According to HSE06 ΔSCF on r2SCAN+rVV10 geometries, an O atom (in C11H20O2; bonded to C, and to Si of the surface; accepting an H bond from O) of reacted 2,2,6,6-tetramethyl-3,5-heptanedione (enol) (turned into C12H23O2 (with CH3 from the slab, on Si)) on a-SiO₂ with 2.1 OSiMe3/nm² and 2.1 OH/nm² (adsorbed at a surface density of 0.69 × 10¹⁴ per cm²) (remark: its lab check passed, but had no case like this; one small patch, and a learned potential made the glass; the surface is metastable, as it has a lower form; other products may be lower) has an O 1s BE (vs. E_vac of the adsorbate-free surface, one-point calibration to experiment) of 536.49 eV and a binding energy offset of the oxygen 1s photoemission peak from the substrate's own peak of -1.06 eV.

According to ωB97M-V//r2SCAN+rVV10, the etch step PF3(g) → F (on 2 Hf) + PF2 (on 1 Hf and 1 O), with the surface's Hf-O parted (PF3 breaking its P-F bond) on adsorbate-free m-HfO₂(001) (1.06 nm^2 surface supercell) (remark: not checked against measurements; the surface is metastable, as it has a lower form) has a ΔE_ads before reaction (negative if bound) of -0.84 eV and a ΔE from the separated reactants to the product of -3.27 eV.

At the r2SCAN+rVV10 level, polar orthorhombic (Pca21) HfO2 with Sc on 12.5% of the cation sites and compensating vacancies on 3.12% of the O sites ((001) film at -2% biaxial strain, one quasi-random Hf28Sc4O62 cell, uniform polarization reversal with the polar and spacer layers swapping roles) (remark: this method missed its lab check; real films switch at far lower fields) shows a forward intrinsic coercive field (maximum-slope estimate from the switching path) of 12.3 MV/cm and an intrinsic switching field from the maximum slope of the energy path, backward of 12.0 MV/cm.

According to r2SCAN on r2SCAN+rVV10 geometries, a substrate-free HfO₂ film 6 cation layers thick, cut parallel to the (-111) plane of the monoclinic P21/c crystal (H₂O coverage of 2 per face, 2 La in place of Hf and 1 missing O per 44 Å² cell, dopants in the second cation plane from the surface) (remark: the same calculation in r2SCAN+rVV10 missed its lab check) has a La segregation energy with respect to the middle of the slab (negative values favour segregation) of -0.170 eV per La.

At the collision-limit rate theory on PW6B95-D3(BJ)//ωB97X-D3(BJ) level, ScBr₃ + H₂O₂ → Sc(OOH)Br₂ + HBr (gas-phase protonolysis) (remark: the same calculation in ωB97M-V missed its lab check on rates; no saddle was found, and the real rate may be far lower) shows an upper limit to log₁₀ k at 100 °C (high-pressure limit, k in cm³ molecule⁻¹ s⁻¹) of -9.4, an upper limit to log₁₀ k at 200 °C (high-pressure limit, k in cm³ molecule⁻¹ s⁻¹) of -9.4, an upper limit to log₁₀ k at 300 °C (high-pressure limit, k in cm³ molecule⁻¹ s⁻¹) of -9.4 and an upper limit to log₁₀ k at 400 °C (high-pressure limit, k in cm³ molecule⁻¹ s⁻¹) of -9.3.

According to r2SCAN on HSE06 geometries, Ge on Y's site next to Si on Y's site in cubic Y2O3 (space group Ia-3) (charge +1, spin 1/2, on the Y site with 6 O at a mean 2.28 Å and the Y site with 6 O at a mean 2.28 Å, about C1 symmetry, nucleus: Ge with 3 O at 1.82 to 1.89 Å, part of the defect and with the most spin) (remark: this charge is never the stable one) has a spin-up minus spin-down electron count in the atom's Voronoi cell of 0.484 electrons.

At the harmonic transition-state theory on RPBE//rev-vdW-DF2 level, the elementary step SiHCl₃* → SiCl₃* + H* on CoSi(100) (Co/Si termination, Cl precoverage 8.5 nm⁻²) (cell cross-section 1.17 nm^2) (remark: the surface itself rearranges; the layer rearranges into a higher form than its reference, and a lower one may exist; may be too fast, as any rise to the separated fragments isn't counted; the reactant is unbound in this method, so this means little) shows a log10 k_fwd (s⁻¹) at 200 °C of -25.7, a log10 k_fwd (s⁻¹) at 300 °C of -19.1 and a log10 k_fwd (s⁻¹) at 400 °C of -14.5.

According to r2SCAN-D4//ωB97X-D3(BJ), the gas-phase protolysis Cu(hfac)(cod) + HI → Cu(cod)I + Hhfac (Hhfac: hexafluoroacetylacetone (enol), cod: 1,5-cyclooctadiene, hfac: hexafluoroacetylacetonate) (remark: the same calculation in ωB97M-V missed its lab check on transition metals' reaction enthalpies) has a molar reaction enthalpy ΔrH at T = 298 K of 5.9 kJ/mol.

According to rev-vdW-DF2, I atom adsorbed on the mixed Al/Rh-terminated RhAl(110) surface with 4.9 I/nm² preadsorbed (cell cross-section 1.01 nm^2) (remark: this method missed its lab check on clean surfaces) has a ΔE_ads (negative for stable adsorption) of -2.20 eV and a coverage-induced change in adsorption energy from the clean surface (positive if weaker) of 0.93 eV.

According to RPBE, one adsorbed bismuth atom at a step with a triangular microfacet (B type) on the (111) surface of aluminum (remark: the same calculation in r2SCAN+rVV10 missed its lab check on metal adatoms) has an energy change on adsorbing a free atom at the step's foot (negative if bound) of -2.722 eV.

At the LDA on r2SCAN+rVV10 geometries level, a wurtzite ZnO(0001) film sandwiched between two Mo(110) electrodes under short-circuit boundary conditions (8-cation-layer film, bcc Mo coherently strained to the film, monodomain) (remark: the same calculation in HSE06 missed its lab check; an interface reacted; carriers spilled into the film in r2SCAN+rVV10, so barriers and fields reflect a pinned band edge, not the interface) shows an electron injection barrier at the electrode from which the polarization points away of -0.77 eV, an electron SBH at the interface on the head side of the polarization vector of -0.73 eV, a hole injection barrier at the electrode from which the polarization points away of 1.52 eV and an EF − EV at the interface that the polarisation points towards of 1.48 eV.

According to DFT-PBEsol, polar orthorhombic Hf₀.₅Zr₀.₅O₂ (space group Pca2_1) with 6.25% of the cations replaced by La and 6.25% by Ta ((001) film with εxx = εyy = +2% in the film plane, one Hf₁₄Zr₁₄La₂Ta₂O₆₄ SQS supercell, homogeneous reversal, former spacer layers carrying the polarization afterwards and former polar layers acting as spacers) (remark: the same calculation in r2SCAN+rVV10 missed its lab check; real films switch at far lower fields) has a forward intrinsic coercive field (maximum-slope estimate from the switching path) of 20.3 MV/cm and an intrinsic switching field from the maximum slope of the energy path, backward of 24.7 MV/cm.

At the RPBE//rev-vdW-DF2 level, the reaction CoCp(CO)2* → Co(CO)2* + (Cp)* on Si-terminated CoSi2(111) precovered with 3.4 (Cp) per nm² (1.49 nm² cell) (remark: the barrier may be far too high, as the path may not begin at the reactant's lowest pose; the layer rearranges into a higher form than its reference, and a lower one may exist; the search may have missed a lower arrangement of the layer; DFT didn't follow the whole path; the reactant is unbound in this method, so this means little) shows an activation barrier relative to the adsorbed reactant of 2.83 eV.

At the rev-vdW-DF2 level, the band of the C-H stretch of CH3 bonded to two Si (the 2nd highest in wavenumber of 3 such; one mode per cell) at the reacting site after the step SiMe3(NMe2) → SiMe3* + NMe2* on pristine β-Si₃N₄(0001) (supercell cross-section 1.5 nm²) (remark: the product may have lower forms) shows an average length of the stretching bonds of 1.109 Å.

At the PBEsol on HSE06 geometries level, the B-vacancy pair (B_Ga–Va_Ga) in As1 Ga1 (charge -2, spin 1/2, about Cs symmetry, nucleus: As with 1 B at 2.13 Å and 2 Ga at 2.50 Å, with the most spin) shows a CQ(⁷⁵As) of 31.1 MHz and a spin-up minus spin-down electron count in the atom's Voronoi cell of 0.380 electrons.

According to r2SCAN+rVV10, single V atom on unsupported 1H-phase WSe₂ monolayer with one substitutional O at an upper-face Se site (at the lowest-energy site) (remark: a lower state that displaces an atom of the sheet isn't counted) has a shortest V-Se distance of 2.55 Å.

At the PBEsol on HSE06 geometries level, the Fe-Mg pair (Fe_Ga–Mg_Ga) in monoclinic Ga₂O₃ (charge 0, spin 2, on the Ga site with 6 O at a mean 2.00 Å and the Ga site with 6 O at a mean 2.00 Å, about C1 symmetry, nucleus: Fe with 6 O at 1.79 to 2.10 Å, part of the defect and with the most spin) shows a spin-up minus spin-down electron count in the atom's Voronoi cell of 3.193 electrons.

At the r2SCAN+rVV10 level, free-standing wz-AlN(10-10) (bulk space group P6_3mc, thickness of 6 cation layers) (1 Sc_Al in a bare 3×2 cell of 92 Å², dopants in the first subsurface cation layer) (remark: not checked against measurements) shows a ⟨ECoN⟩ of Sc of 3.9, a mean scandium bond length ⟨d⟩ of 2.059 Å, a ⟨q_Bader⟩ of Sc of 1.87 e and an average change in host bond vectors far from the dopant sites of 0.00 Å.

According to harmonic transition-state theory on RPBE//rev-vdW-DF2, the reaction SiH₄* + Cl* → SiH₃* + HCl* on Ru(0001) precovered with 5.9 Cl per nm² (cell cross-section 1.02 nm^2) (remark: may be too fast, as any rise to the separated fragments isn't counted) has a base-10 logarithm of the per-site reverse rate constant in s⁻¹ at 300 °C and unit coverages of 2.7.

According to r2SCAN with HSE06 band edges, Pd substituting for Zn (Pd_Zn) in zinc-blende ZnS (space group F-43m, No. 216) (remark: such peaks were too low in GaN) has a photoluminescence peak energy for radiative recombination of a valence-band hole with the defect in charge state -1 of 1.53 eV.

At the HSE06 on r2SCAN geometries level, an In atom (bonded to 5 O; 2.98 Å from the defect) at interstitial H (charge +1; as a hydroxyl; nearest metals Zn at 2.5 Å, In at 2.6 Å, Zn at 2.6 Å, Zn at 2.6 Å and In at 3.0 Å) in amorphous In-Zn mixed oxide with a molar In-to-Zn ratio of 1:2 (remark: such values missed their lab check, which had only other elements; a learned potential made the glass; includes a lasting rearrangement of the glass) shows an indium-115 quadrupolar coupling C_Q of 169 MHz.

At the r2SCAN+rVV10//rev-vdW-DF2 level, the reaction BHF* → BH* + F* on Pt(111) (remark: not checked against measurements) shows a reaction energy with each species adsorbed separately of 0.90 eV.

According to r2SCAN ΔSCF, an O atom (of a hydroxyl; neighbours In at 2.23 Å (which has 5 O), In at 2.31 Å (5 O), In at 2.38 Å (5 O); H at 0.980 Å; 0.98 Å from the defect) at interstitial H (charge +1; as a hydroxyl; nearest metals In at 2.6 Å, In at 2.7 Å, In at 2.8 Å, In at 2.9 Å and In at 2.9 Å) in In₂O₃ in the amorphous state (remark: a learned potential made the glass; without the cell's charged background, about 0.2 eV higher per unit of positive charge) has an O 1s core-level binding energy shift relative to the O average in the defect-free film of 1.59 eV.

At the RPBE-D3//r2SCAN+rVV10 level, atomic N on fluorinated rutile-type GeO₂(110) bearing 5.6 atop and 5.6 bridge-bonded F per nm² (coverage 0.93 per nm², reacted: NF (with F from the surface, on Ge)) (remark: not checked against measurements; depends on the slab's thickness; other products may be lower) shows an adsorption energy of the reacted state relative to the gas-phase molecule (negative if exothermic) of -0.75 eV.

At the rev-vdW-DF2//r2SCAN+rVV10 level, the reaction HI(g) → I(surface) + 1/2 H2(g) on rearranged form of bare C54-TiSi2(001), after adsorbing 11.5 I per nm² (1.57 nm² cell) (remark: not checked against measurements; a rebuilt layer, which a real surface needn't reach) shows an average ΔE of reaction over the coverage range from zero to the present coverage of -1.19 eV.

At the RPBE on r2SCAN geometries level, one impact of a neutral 25 eV Ar atom on bare Si(111), with adatoms and rest atoms (2×2) (incident along the normal, on a line that passes 1.28 Å from Si 1.3 Å below the top and 1.35 Å from Si 1.8 Å below the top, slab at 0 K, at the moment of the greatest force on the projectile) (remark: not checked against measurements; one trajectory, not a mean) shows a potential energy relative to the slab at rest and the projectile at infinity of 10.23 eV.

At the PBEsol on rescaled r2SCAN geometries (VASP) level, Al-site Ca at the (111) ISF in Al1 N1 (space group F-43m, No. 216) (charge state -1) (remark: not checked against measurements; uncertain by about 0.02 eV from the potential step across the fault) shows a dopant segregation energy at the site closest to the fault plane, taken from the side of the polar fault with the lower dopant energy, negative values meaning segregation is favored of 0.194 eV and a dopant segregation energy at the most favorable site near the fault, taken from the side of the polar fault with the lower dopant energy, negative values meaning segregation is favored of -0.071 eV.

According to HSE06 on r2SCAN geometries, an O atom (of a hydroxyl; neighbours Ga at 1.97 Å (which has 4 O), Ga at 2.04 Å (4 O), Zn at 2.09 Å (4 O); H at 1.002 Å; 1.0 Å from the defect) at interstitial H (charge -1; as a hydroxyl; nearest metals Ga at 2.3 Å, Zn at 2.6 Å, Ga at 2.6 Å, In at 2.8 Å and Zn at 2.9 Å) in amorphous oxide with a metal composition of In:Ga:Zn = 1:4:1 (remark: such values missed their lab check; a learned potential made the glass; metals trap two of the electrons, and in HSE06 such forms are almost never as stable as charge +1; includes a lasting rearrangement of the glass) has a ¹⁷O quadrupole coupling constant (C_Q) of -4.38 MHz and an EFG tensor asymmetry of 0.80.

According to DFT (r2SCAN), the (111) surface of In1 Sb1 (space group F-43m, No. 216) (stepped cleavage, slab 18.9 Å thick, in-plane lattice vectors of 9.27 and 9.27 Å at 60° to each other, top indium atom of one face) (remark: may depend on the slab's thickness) has a Bader charge (lower of 2 distinct values) of 0.44 e, a Bader charge (higher of 2 distinct values) of 0.49 e, a d_min(In–Sb), lower of 2 distinct values of 2.799 Å and a d_min(In–Sb), higher of 2 distinct values of 2.939 Å.

At the ωB97X-D3(BJ) level, the product complex of the gas-phase protolysis ScCp3 + CH3OH → Sc(CH3O)Cp2 + CpH (spin-zero state) shows a separation of the hydrogen and carbon atoms between which the reaction forms a bond of 1.11 Å and a H-C Mayer bond order (bond formed by the reaction) of 0.90.

At the HSE06 on r2SCAN geometries level, an H atom (neighbours Ga at 1.66 Å (which has 3 O), Zn at 1.71 Å (2 O); nearest O at 2.83 and 2.92 Å) at an O vacancy holding one H (charge +1; as H on metal; the missing O was bonded to 2 Ga and 1 Zn; nearest metals Ga at 1.8 Å, Zn at 2.0 Å, Ga at 2.8 Å, Ga at 3.5 Å and Ga at 3.6 Å) in amorphous Ga-Zn mixed oxide with a molar Ga-to-Zn ratio of 1:1 (remark: such values missed their lab check, which had only other elements; a learned potential made the glass) shows a C_Q (e²qQ/h) of ²H of 0.086 MHz and an EFG tensor asymmetry of 0.17.

At the rev-vdW-DF2 level, the elementary step CH₂NH* → CH₂N* + H* at the Al/Ru-terminated (110) surface of RuAl (remark: not checked against measurements) shows a reaction energy with each species adsorbed separately of -0.58 eV.